{"formula": "alpha-BeCl2", "sg": "Ibam", "xc": "r²SCAN", "formation energy per atom [eV atom⁻¹]": -1.64, "experimental value": "formation enthalpy = -494 kJ/mol, or -1.71 eV/atom (SiS2 type)"}
{"formula": "rhombohedral Au7AgCu2CoO2", "sg": "R3m", "xc": "r2SCAN+rVV10", "formation energy per atom [eV atom⁻¹]": -0.34}
{"formula": "Li3Ga4", "sg": "P-4m2", "xc": "r²SCAN", "formation energy per atom [eV atom⁻¹]": -0.35}
{"formula": "trigonal PbInSrH", "sg": "P3m1", "xc": "r²SCAN", "formation energy per atom [eV atom⁻¹]": -0.43}
{"formula": "tetragonal HgIrLu2", "sg": "P4/mmm", "xc": "r²SCAN", "formation energy per atom [eV atom⁻¹]": -0.79}
{"formula": "rhombohedral Ti5Mg3C2O4", "sg": "R3m", "xc": "r²SCAN", "formation energy per atom [eV atom⁻¹]": -1.98}
{"formula": "rhombohedral ordered ZrAs0.5P0.5", "sg": "R-3m", "xc": "r2SCAN+rVV10", "formation energy per atom [eV atom⁻¹]": -1.44}
{"formula": "NiAs-type MgTe", "sg": "P63/mmc", "xc": "r2SCAN+rVV10", "formation energy per atom [eV atom⁻¹]": -1.01, "experimental value": "MgTe (wurtzite (B4), P63mc): formation enthalpy = -208 kJ/mol (298 K)"}
{"formula": "Tl2Mo3Te3", "sg": "Cmcm", "xc": "r2SCAN+rVV10", "formation energy per atom [eV atom⁻¹]": -0.22}
{"formula": "PdAuPb2", "sg": "P-3m1", "xc": "r²SCAN", "formation energy per atom [eV atom⁻¹]": -0.19}
{"formula": "SrSb2O2(CO3)2", "sg": "Ccc2", "xc": "GGA-PBEsol", "formation energy per atom [eV atom⁻¹]": -1.75}
{"formula": "orthorhombic TlCs3Br4", "sg": "Pmm2", "xc": "r2SCAN+rVV10", "formation energy per atom [eV atom⁻¹]": -1.77}
{"formula": "monoclinic Al2VO8P", "sg": "C2", "xc": "r²SCAN", "formation energy per atom [eV atom⁻¹]": -2.83}
{"formula": "tetragonal Ca3Na13C2P2", "sg": "P4/mmm", "xc": "r²SCAN", "formation energy per atom [eV atom⁻¹]": -0.21}
{"formula": "rhombohedral RhCsSeS", "sg": "R3m", "xc": "r2SCAN+rVV10", "formation energy per atom [eV atom⁻¹]": -0.87}
{"formula": "VSiN3", "sg": "Cc", "xc": "r²SCAN", "formation energy per atom [eV atom⁻¹]": -0.88}
{"formula": "hexagonal Sn3Pt2IrCa3", "sg": "P-62m", "xc": "r²SCAN", "formation energy per atom [eV atom⁻¹]": -0.88}
{"formula": "tetragonal HfRb4S4", "sg": "I-42m", "xc": "r2SCAN+rVV10", "formation energy per atom [eV atom⁻¹]": -1.47}
{"formula": "tetragonal TlLiSe", "sg": "P4/nmm", "xc": "r²SCAN", "formation energy per atom [eV atom⁻¹]": -0.91}
{"formula": "tetragonal OsThSi", "sg": "P4/nmm", "xc": "r²SCAN", "formation energy per atom [eV atom⁻¹]": -0.74}
{"formula": "orthorhombic NbKB2O6", "sg": "Pna21", "xc": "r2SCAN+rVV10", "formation energy per atom [eV atom⁻¹]": -2.73}
{"formula": "TlSnF3", "sg": "R3m", "xc": "r²SCAN", "formation energy per atom [eV atom⁻¹]": -2.18}
{"formula": "rhombohedral HgSrS2", "sg": "R-3m", "xc": "r²SCAN", "formation energy per atom [eV atom⁻¹]": -1.30}
{"formula": "monoclinic ReRhSb2Te2", "sg": "P21", "xc": "r²SCAN", "formation energy per atom [eV atom⁻¹]": -0.23}